* a free-standing (0001) film of 6 cation layers cut from wurtzite (P63mc) ZnO, 2×2 cell, with 4 × (OH⁻ added on the positive face and H⁺ added on the negative face) per 36 Å² cell: LDA on r2SCAN+rVV10 geometries (remark: not checked against measurements; unsure, as the film's gap is nearly or fully closed in r2SCAN+rVV10; without spin, though a triplet is lower in r2SCAN+rVV10; includes the effect of the field from its faces' net charge; the bare film is only metastable) energy change from the bare film (per pair of charges put on the faces, taking up H2O, negative if favorable) -0.704 eV
* α-cristobalite SiO₂(101) with a single-silanol density of 4.9 nm⁻², reaction O-AlEt2* + OH → O-AlEt(CH2CH2)* + H2O (hydrogen abstraction by a radical; following O-H* + AlEt3 → O-AlEt2* + C2H6; the grafted Al is bonded to one O and one OH of the surface), lateral cell size 1.63 nm²: r2SCAN+rVV10 zero-point correction to the reaction energy (from the separated reactants to the separated products) -0.05 eV
* the fourth transition state in the aqueous cleavage of the Si-N bond of Si(NH2)F2-NHSiH3 (a cluster model of silicon nitride) by HF with HCl, 3 further explicit waters, etchant at 1 mol/L, its parts already together, associative path; at this point: Si-N breaks and H transfer: B3LYP-D4/C-PCM Si-N distance (bond to the leaving group) 3.099 Å, magnitude of the imaginary frequency 72 cm-1
* Si vacancy near the interface of HfO₂/SiO₂ on (001)-oriented Si, on the Si side, 4.4 Å from interface 1 (SiO₂ on the top (001) face of Si), site with 4 Si nearest neighbors: HISS (remark: one site in one model; a nearby site is lower; a lower state of another sort isn't counted; a broken-symmetry spin state; the same calculation in HSE06 missed its lab check) effective correlation energy U (charge 0) 0.77 eV
* amorphous In-Ga-Zn oxide (In:Ga:Zn = 4:1:1), O atom (bonded to 2 In and 1 Ga; 2.87 Å from the defect) at an O vacancy holding two H (charge 0; as two H on metals; the missing O was bonded to 4 In; nearest metals In at 2.1 Å, In at 2.2 Å, In at 2.3 Å, In at 2.4 Å and Ga at 3.2 Å): r²SCAN (remark: not checked against measurements; a learned potential made the glass; with the core hole its sign may differ) initial-state O 1s binding-energy shift (relative to its element's mean in the defect-free film) 0.25 eV, initial-state O 1s binding-energy shift (relative to the same atom without the defect) 0.02 eV
* wurtzite ZnS with Ca on 41.7% of the cation sites, stress-free, one quasi-random Zn28Ca20S48 cell, single domain: r²SCAN (remark: not checked against measurements) elastic constant C11 63 GPa, elastic constant C12 42 GPa, elastic constant C13 39 GPa, elastic constant C33 61 GPa, elastic constant C44 19 GPa
* free-standing TiO₂ in the rutile structure (P42/mnm, (110) slab, thickness = 6 cation layers), 2×1 cell, bare, 1 Zn_Ti + 1 V_O per 38 Å² cell, dopants in the second cation layer: r2SCAN on r2SCAN+rVV10 geometries (remark: the same calculation in r2SCAN+rVV10 missed its lab check) segregation energy from the film's middle (negative if favorable) 0.278 eV per Zn
* hydroxylated hexagonal La2O3(0001), with 10.0 OH per nm², O atom (in C7H12HfNO; bonded to H and Hf, and to La of the surface; accepting an H bond from O) of the adsorbed product of the step O-Hf(C5H5)(NMe2)2* + H2O → O-Hf(C5H5)(NMe2)(OH)* + HNMe2 (earlier: HfCp(NMe2)3 binds at O-H and loses NMe2 as HNMe2), coverage 0.83 per nm²: r2SCAN ΔSCF on r2SCAN+rVV10 geometries (remark: not checked against measurements; one of several forms of this termination; the surface is metastable, as it has a lower form; the product may have lower forms) initial-state part of the O 1s shift (relative to O bonded to 2 H in gaseous H2O) -1.58 eV